DFT results

Within PET-OMat-S (machine-learned potential), SbNbSe$_{4}$ (#10) (remark: doubtful: it includes the strain energy of another functional's geometry) is found to have an enthalpy of formation of -0.46 eV per atom.